First-principles data

Task: estimate the PBE result for orthorhombic AgLiTa2O6 [Cmmm, no. 65].
Answer: mean atomic volume 12.1 Å3/atom

Task: estimate the PBEsol result for Hg5Te3S2 [I4/mmm].
Answer: mean atomic volume 24.8 Å3/atom

Q: What does PBE give for rhombohedral Ag2SeP [R-3m, no. 166]?
A: The mean atomic volume is 19.5 Å3/atom.

Task: estimate the PBEsol result for hexagonal Au2Al [P63/mmc, no. 194].
Answer: mean atomic volume 16.3 Å3/atom